First-principles data

Q: What does transition-state theory on r²SCAN+rVV10 give for the reaction MoO2Cl2 → MoO2Cl* + Cl* at a full inhibitor layer of butanal (bound by butanal → C4H7O* + ½ H2; 4.0 per nm²) on clean (110) facet of W (10 Pa gas pressure, 1.48 nm² cell) (remark: not checked against measurements; the product can fall back, so it assumes a further step that takes 1 s; with estimated vibrations)?
A: The log10 of the net rate per site in s⁻¹, ignoring competing reactions (250 °C) is -2.3, the log10 of the net rate per site in s⁻¹, ignoring competing reactions (400 °C) is -4.4 and the log10 of the net rate per site in s⁻¹, ignoring competing reactions (550 °C) is -6.1.

Task: estimate the ωB97X-D3(BJ) result for the gas-phase protolysis Ru(C2H5)Cp(CO)2 + HN(CH3)2 → Ru(N(CH3)2)Cp(CO)2 + C2H6.
Answer: Ru-N distance (new bond in the first product) 2.07 Å, Ru-N Mayer bond order (new bond in the first product) 0.82, Hirshfeld charge on the Ru in the first product 0.38 e, H-C distance (new bond in the second product) 1.10 Å and H-C Mayer bond order (new bond in the second product) 0.98

Task: estimate the r²SCAN+rVV10 result for a 5-atom Cu cluster on monolayer h-BN (lowest flat-lying form) (remark: the flat form may be barely stable, or a saddle; the flat form isn't level).
Answer: shortest Cu-Cu distance within the cluster 2.30 Å, shortest distance to a surface N atom 2.19 Å, net Bader charge on the cluster 0.06 e, net Hirshfeld spin moment on the cluster 0.9 μB and adhesion energy against the free cluster frozen in this shape (positive if bound) 1.32 eV

Q: What does r²SCAN+rVV10 with HSE06 band edges + a hydrogenic model with r²SCAN's band mass give for Ta at the Mo position (Ta(Mo)) in 2H-MoSe2 (remark: spin-orbit coupling matters here, and is left out; less sure for a partly filled d or f shell; this method missed its lab check)?
A: The transition level above valence band (0/-1) is 0.08 eV and the transition level below conduction band (0/-1) is 1.31 eV.